Task: estimate the HSE06 hybrid DFT result for Cl on Se's site in free-standing monolayer 2H-MoSe2 (remark: such sites, shapes and spins missed their lab check).
Answer: d_NN(Cl–Mo), q = -1 2.55 angstrom and net Bader charge of Cl in the -1 charge state -0.60 e